| Formula | Space group | Theory | Remark | ΔEf [eV/atom] | measured |
|---|---|---|---|---|---|
| Ni₇Al | I4/mmm, No. 139 | HSE | doubtful | -0.3 | - |
| CuAgS3 | C2 | GGA-PBEsol | - | 0.1 | - |
| Ni₃AuSn₂ | P3m1, No. 156 | HSE | doubtful: it includes the strain energy of another functional's geometry | -0.1 | - |
| alpha-quartz SiO2 | P3221 | r²SCAN | - | -3.1 | formation enthalpy = -910.94 kJ/mol (alpha quartz) |